First-principles data

According to r2SCAN+rVV10, BOF in P42/m has a formation energy from the elements of -2.8 eV atom⁻¹. In experiments on B3O3F3 (phase not stated), the formation enthalpy is -2454 kJ/mol (298.15 K, solution calorimetry).